Computed values

InAlSe₃ (space group Cmc2₁); r²SCAN+rVV10; volume: 25.7 Å³ per atom
(101)-oriented Sr₂Pb₂EuCu₃O₈ surface (space group P4/mmm), terminated by 0.5 O (out of CuO₂), with half a layer of Cu, CuO₁.₅ (out of CuO₂) and O beneath; r2SCAN; surface energy σ: 0.88 J/m^2
alpha-Ge, P–Bi complex (P_Ge–Bi_Ge); HSE06; E_bind (positive if bound) for Fermi energy at the valence band edge: -0.35 eV; E_bind (positive if bound) for Fermi energy at mid-gap: -0.15 eV; E_bind (positive if bound) for Fermi energy at the conduction band edge: 0.60 eV; E_bind (positive if bound) for neutral defects: 0.60 eV
BaMg2InGa (space group I4mm), (103) surface, ending in Mg over In; r2SCAN; work function φ: 3.34 eV
NaErS₂ (space group R3̄m), Er self-interstitial (Erᵢ); r²SCAN with HSE06 band edges (remark: further charges may be stable); unpaired electron count excluding 4f shells at charge +3: 0.00; unpaired electron count excluding 4f shells at charge +2: 1; unpaired electron count excluding 4f shells at charge +1: 0.00
CdSn(As₁₋ₓPₓ)₂ (x = 0.9) (space group I4̄2d), statistically disordered mixed crystal; r²SCAN+rVV10; volume: 25.5 Å³ per atom
HfZrO4 (space group Pc), vacancy of O next to a vacancy of Zr, an ordered alloy; r2SCAN (remark: v_O–v_Zr(-6) may not be converged); metastable E(-5/-6) - E_VBM: 4.66 eV
(101̄0)-oriented C14 MoBe₂ surface (space group P6₃/mmc), terminated by half a layer of Be, with 2 Be and Mo₂Be beneath; r2SCAN; isotropic surface stress f (tensile positive): 2.2 N/m
(0001)-oriented Mo₂SeS₃ surface (space group P6̄m2), S-terminated, with Mo, S, S, Mo, S and S beneath, from the bulk band edges; r²SCAN+rVV10; electron affinity (EA): 4.58 eV
(001)-oriented ScAu₂ surface (space group I4/mmm), Au-terminated, with Sc beneath; r2SCAN; surface energy σ: 1.59 J/m^2
Zr₂SeS₃ (space group C2/m), substitutional N on the Se site (N_Se); HSE06; E(0/-1) - E_VBM: 0.01 eV; E_CBM - E(0/-1): 1.33 eV
Zn2InTaN4 (space group Pmn21), (110) surface, ending in In over N; r2SCAN; Δz of surface In (positive away from the slab center): -0.18 Å